DFT results

Pb4SnS3Te2 [I4mm], (010) surface, 6.2 Å film | r2SCAN+rVV10 (remark: doubtful: it includes the strain energy of another functional's geometry) | surface energy γ 0.2 J/m2